Calculations on the reaction O-InMe2* + OH → O-InMe(OH)* + Me (ligand's substitution by a radical; following O-H* + InMe3 → O-InMe2* + CH4; the grafted In is bonded to one O and one OH of the surface) on hydroxylated bixbyite In<sub>2</sub>O<sub>3</sub>(111) with 3.4×10¹⁴ cm⁻² bridging OH groups (1.78 nm² simulation cell) with RPBE//r²SCAN+rVV10 (remark: not checked against measurements; a barrierless path may exist; a lower path may exist) yield a transition-state energy relative to the separated reactants of -1.02 eV and a barrier for the back reaction of the adsorbed products of 0.15 eV.
With PBE0-D3(BJ) on r²SCAN+rVV10 geometries, we obtain for the reaction La-O + H2O → La-OH + H-O of one molecule with one La-O bond in La<sub>2</sub>O<sub>3</sub> glass (one typical reaction site, bond length 2.34 Å, first shell of the attacked La: 7 O, of the leaving O: 4 La at 96°, 102° and 102° to the bond) (remark: barely checked against measurements; a learned potential made the glass; other bonds change too; probably about 0.2 eV too low, to judge by coupled cluster on molecules; the search is unsure in glasses with a metal; the attacked bond doesn't fully break) a saddle-point energy (isolated molecule + pristine glass taken as zero) of 0.21 eV.
Calculations on the reaction La-O + H2 → La-H + H-O of one molecule with one La-O bond in La<sub>2</sub>Si<sub>2</sub>O<sub>7</sub> glass (at one typical 2.64 Å bond of the attacked LaO8 unit, leaving-group O attached to 1 Si and 3 La, its other bonds at 94°, 98° and 113° to this one) with r²SCAN+rVV10 (remark: barely checked against measurements; a learned potential made the glass; other bonds change too; probably about 0.2 eV too low, to judge by coupled cluster on molecules; the search is unsure in glasses with a metal; the attacked bond doesn't fully break) yield a saddle-point energy (isolated molecule + pristine glass taken as zero) of 2.06 eV and a ΔE‡ relative to the molecule's lowest minimum beside the bond of 2.02 eV.
With PBE0-D3(BJ) on r²SCAN+rVV10 geometries, we obtain for the reaction Ta-N + NH3 → Ta-NH2 + H-N of one molecule with one Ta-N bond in Ta<sub>3</sub>N<sub>5</sub> glass (one typical reaction site, bond length 2.06 Å, first shell of the attacked Ta: 5 N, of the leaving N: 4 Ta at 100°, 112° and 134° to the bond) (remark: barely checked against measurements; a learned potential made the glass; other bonds change too; probably about 0.2 eV too low, to judge by coupled cluster on molecules; the search is unsure in glasses with a metal; the attacked bond doesn't fully break) a saddle-point energy (isolated molecule + pristine glass taken as zero) of 2.10 eV.
With PBE0-D3(BJ) on r²SCAN+rVV10 geometries, we obtain for the reaction Si-O + H2O → Si-OH + H-O of one molecule with one Si-O bond in TiSi<sub>2</sub>O<sub>6</sub> glass (breaking one 1.64 Å bond picked to give a low-energy product, where the target Si has 4 bonds to O and the outgoing O has 1 to Si and 1 to Ti, meeting at 140°) (remark: barely checked against measurements; a learned potential made the glass; probably about 0.2 eV too low, to judge by coupled cluster on molecules; the search is unsure in glasses with a metal) a saddle-point energy (isolated molecule + pristine glass taken as zero) of 0.15 eV.
With rev-vdW-DF2 on r²SCAN+rVV10 geometries, we obtain for the reaction B-O + CH3OH → B-OCH3 + H-O of one molecule with one B-O bond in borophosphosilicate glass with a 3:2:14 molar ratio of boron to phosphorus to silicon (model composition Si<sub>28</sub>B<sub>6</sub>P<sub>4</sub>O<sub>75</sub>) (at one 1.37 Å bond between the attacked B (bonded to 3 O) and the leaving O (bonded to 1 B and 1 Si, bond angle 125°), selected for its low transition state) (remark: barely checked against measurements; the glass is a bond-switching model; probably about 0.2 eV too low, to judge by coupled cluster on molecules) a saddle-point energy (isolated molecule + pristine glass taken as zero) of 0.54 eV and a ΔE‡ relative to the molecule's lowest minimum beside the bond of 1.14 eV.
With PBE0-D3(BJ) on r²SCAN+rVV10 geometries, we obtain for the reaction Si-O + H2 → Si-H + H-O of one molecule with one Si-O bond in amorphous SiOₓ with x = 1.75 (modelled as Si40O70) (mean over 3 typical bonds) (remark: barely checked against measurements; the glass is a bond-switching model; probably about 0.2 eV too low, to judge by coupled cluster on molecules) a saddle-point energy (isolated molecule + pristine glass taken as zero) of 2.70 eV and a ΔE‡ relative to the molecule's lowest minimum beside the bond of 2.67 eV.
With rev-vdW-DF2 on r²SCAN+rVV10 geometries, we obtain for the reaction As-As + HF → As-F + H-As of one molecule with one As-As bond in As<sub>2</sub>Se<sub>3</sub> glass (3 typical bonds, averaged) (remark: barely checked against measurements; a learned potential made the glass; probably about 0.2 eV too low, to judge by coupled cluster on molecules; at some sites a higher saddle may lie on the way) a saddle-point energy (isolated molecule + pristine glass taken as zero) of 1.34 eV and a ΔE‡ relative to the molecule's lowest minimum beside the bond of 1.56 eV.
Calculations on the etch step (*O)2SiF2 + HCl(g) + NH3(g) → (*O)SiClF2 + *OH + NH3(g) (HCl breaking the Si-O back bond, with NH3 as the proton's relay; once the site has reacted with 1 HF) on amorphous SiO2 with 4.1 OH per nm² (at the Si that starts bonded to F at 1.57, F at 1.58, O at 1.60 and O at 1.61 Å, whose 1.61 Å bond breaks, 1.45 nm² cell) with HSE06-D3(BJ)//r²SCAN+rVV10 with a CCSD(T) cluster correction (remark: r2SCAN+rVV10 missed its lab check on barriers; a higher saddle may lie on the way; one patch of a glass that a learned potential made; one site of one small amorphous model; the saddle covers only a later part of the step; the surface is metastable, as it has a lower form) yield a transition-state energy relative to the separated reactants of -0.44 eV.
With r²SCAN+rVV10, we obtain for the reaction Sn-O + H2O → Sn-OH + H-O of one molecule with one Sn-O bond in SnO<sub>2</sub> glass (single reaction site picked for a low TS: breaking bond 2.05 Å, first shell of attacked Sn 5 O, first shell of leaving O 3 Sn, angles to the bond at leaving atom 106° and 126°) (remark: barely checked against measurements; a learned potential made the glass; other bonds change too; probably about 0.2 eV too low, to judge by coupled cluster on molecules; the search is unsure in glasses with a metal; the attacked bond doesn't fully break) a saddle-point energy (isolated molecule + pristine glass taken as zero) of -0.77 eV.
With HSE06-D3(BJ)//r²SCAN+rVV10, we obtain for the etch step (*Ge)SiI3 + H(g) → *Ge• + SiHI3(g) (H• breaking the last Si-Ge back bond, from the Si side) on Ge(111), with one H on each top Ge atom (1.25 nm² cell) (remark: this method missed its lab check on barriers; a lower path may exist; any barrier to the etchant's arrival is left out; for an etchant aimed at that atom, though a free one may go elsewhere; its electronic state is in doubt; semilocal DFT tends to lower or remove radicals' barriers) a transition-state energy relative to the separated reactants of -0.60 eV and a transition-state energy relative to the adsorbed products of 0.53 eV.
With rev-vdW-DF2 on r²SCAN+rVV10 geometries, we obtain for the reaction Se-Se + HBr → Se-Br + H-Se of one molecule with one Se-Se bond in GeSe<sub>2</sub> glass (at one 2.41 Å bond picked for a low transition state, with the attacked Se bonded to 1 Ge and 1 Se, and the leaving Se to 1 Ge and 1 Se at an angle of 86° to the bond) (remark: barely checked against measurements; a learned potential made the glass; probably about 0.2 eV too low, to judge by coupled cluster on molecules) a saddle-point energy (isolated molecule + pristine glass taken as zero) of 0.57 eV and a ΔE‡ relative to the molecule's lowest minimum beside the bond of 0.90 eV.
Calculations on the reaction Si-O + CH3OH → Si-OCH3 + H-O of one molecule with one Si-O bond in amorphous SiO<sub>2</sub> containing one OH for every six silicon atoms (simulated as Si<sub>36</sub>O<sub>75</sub>H<sub>6</sub>) (for cleavage of one 1.63 Å bond selected for a low transition-state energy, where the attacked Si has 4 O neighbors and the departing O has 2 Si neighbors, with an Si–O–Si angle of 138°) with PBE0-D3(BJ) on r²SCAN+rVV10 geometries (remark: barely checked against measurements; the glass is a bond-switching model; probably about 0.2 eV too low, to judge by coupled cluster on molecules) yield a saddle-point energy (isolated molecule + pristine glass taken as zero) of 0.17 eV and a ΔE‡ relative to the molecule's lowest minimum beside the bond of 0.74 eV.
Calculations on the reaction Si-N + H2 → Si-H + H-N of one molecule with one Si-N bond in Si<sub>4</sub>O<sub>5</sub>N<sub>2</sub> glass (one site selected as typical, initial bond length 1.74 Å, attacked Si linked to 2 O and 2 N, leaving-group N to 3 Si at 115° and 126° to the bond being broken) with r²SCAN on r²SCAN+rVV10 geometries (remark: barely checked against measurements; a learned potential made the glass; probably about 0.2 eV too low, to judge by coupled cluster on molecules; the highest of 3 saddles) yield a saddle-point energy (isolated molecule + pristine glass taken as zero) of 2.86 eV and a ΔE‡ relative to the molecule's lowest minimum beside the bond of 2.74 eV.
With PBE0-D3(BJ) on r²SCAN+rVV10 geometries, we obtain for the reaction Al-O + H2O → Al-OH + H-O of one molecule with one Al-O bond in LaAlO<sub>3</sub> glass (3 typical bonds, averaged) (remark: barely checked against measurements; a learned potential made the glass; probably about 0.2 eV too low, to judge by coupled cluster on molecules; the search is unsure in glasses with a metal; many such bonds gave no path; at some sites the attacked bond doesn't fully break) a saddle-point energy (isolated molecule + pristine glass taken as zero) of 1.13 eV.
With rev-vdW-DF2 on r²SCAN+rVV10 geometries, we obtain for the reaction Si-O + NH3 → Si-NH2 + H-O of one molecule with one Si-O bond in B-doped silica glass with B/Si = 4/15 (simulated as Si<sub>30</sub>B<sub>8</sub>O<sub>72</sub>) (at one 1.63 Å bond picked for a low transition state and for a low product, with the attacked Si bonded to 4 O, and the leaving O to 1 B and 1 Si at an angle of 137° to the bond) (remark: barely checked against measurements; the glass is a bond-switching model; probably about 0.2 eV too low, to judge by coupled cluster on molecules) a saddle-point energy (isolated molecule + pristine glass taken as zero) of 0.35 eV and a ΔE‡ relative to the molecule's lowest minimum beside the bond of 0.55 eV.